We ran r2SCAN+rVV10 on an α-In2Se3-type monolayer of Al2SSe2 (Se-Al-S-Al-Se from the bottom) (in a form with both metals fourfold, on the polar form's lattice) (remark: not checked against measurements) and found that its energy relative to the polar form is 217.88 meV per 5-atom cell.